Computed values

According to DFT-PBE, LiSr2CoN2 in P4_2/mnm (AFM stacking of FM (001) layers) has an average volume per atom of 17.9 Å³ per atom.

According to GFN1-xTB (tight binding), SnSi3 in P-4m2 (remark: without LO-TO splitting) has a top zone-centre optical mode of 454 cm^-1.

At the DFT-PBE level, hexagonal barium metatitanate in P6_3/mmc (+1% [0001] uniaxial strain) shows an average transverse strain of -0.219 %.

At the DFT-r2SCAN level, alpha-cristobalite-like CO2 in P41212 shows a calculated band gap Eg of 7.45 eV.

According to MACE-MPA-0 (machine-learned potential), SmPtNiSi2 in I4mm (remark: without LO-TO splitting) has a top zone-centre optical mode of 321 cm^-1.

According to DFT-PBE, Mg7Hf in Fm-3m has a lowest q = 0 optical phonon frequency ν_opt (minus sign if imaginary) of 81.92 cm^-1.

According to vdW-DF2, silicon(IV) oxide in Pna2_1 (-1.5% biaxial strain parallel to (001)) has a calculated band gap Eg of 5.63 eV. When unstrained SiO2 (phase not stated) is measured, the band gap is 8.8 eV.

According to MACE-MPA-0 (machine-learned potential), KSrNbPO6 in F-43m has a Hill shear modulus of 90.78 GPa, an E_Hill of 231.3 GPa, a C11 of 265.4 GPa, a C12 of 123.1 GPa, a C44 of 106.9 GPa and a Poisson's ratio (Hill) of 0.274.